According to HSE06-D3(BJ) on r²SCAN+rVV10 geometries, a bilayer of PtSSe (Se-Pt-S from the bottom) on PtSSe (S-Pt-Se from the bottom) in AbC AcB stacking (stacking sequence read from the bottom up, capital letters denote anions) (remark: not checked against measurements) has an electrostatic potential jump from the vacuum below to the vacuum above of 77.1 mV.
At the optB86b-vdW level, a bilayer of GaSe-type Ga2SSe (S-Ga-Ga-Se from the bottom) on PtSe2 in AbC BaaB stacking (sites labeled bottom to top, uppercase for anions and lowercase for cations, strained to the same lattice parameter) (remark: not checked against measurements) shows an electrostatic potential jump from the vacuum below to the vacuum above of 309.8 mV, an in-plane rigid-layer mode frequency of 15.5 cm-1 and a layer-breathing phonon frequency with the layers treated as rigid of 26.0 cm-1.
According to rev-vdW-DF2, an antiparallel bilayer of H-WTe2 on SnS2 midway between AbC AcA and AbC BaB stacking (sites labeled bottom to top, uppercase for anions and lowercase for cations, strained to the same lattice parameter) (remark: not checked against measurements; rough, as the gap is nearly or fully closed) has an electrostatic potential jump from the vacuum below to the vacuum above of 371.2 mV.
According to optB86b-vdW, a bilayer of α-In2Se3-type Al2Te3 (fourfold side down) on α-In2Se3-type Al2Te3 (fourfold side up) in AcBbA BcCaB stacking (sites lettered from the bottom, anions in capitals) (remark: not checked against measurements) has an electrostatic potential jump from the vacuum below to the vacuum above of -18.2 mV, an in-plane rigid-layer mode frequency of 11.8 cm-1, a layer-breathing phonon frequency with the layers treated as rigid of 21.0 cm-1 and a change in average atomic-site electrostatic potential from the bottom layer to the top layer of -22.1 mV.